{"formula": "alpha-aluminum(III) oxide", "case": "defect pair of a Ga-on-Al substitution and a Cl-on-O substitution, charge 0, spin 1/2, about C1 symmetry, nucleus: Cl with 3 Al at 2.13 to 2.23 Å and 1 Ga at 2.43 Å, part of the defect, 2.43 Å from the atom with the most spin", "xc": "HSE06", "remark": "this charge is never the stable one; the sign means little, as η is near 1", "quadrupole coupling eQVzz/h of ³⁵Cl [MHz]": 14.3, "field-gradient asymmetry η": 0.94}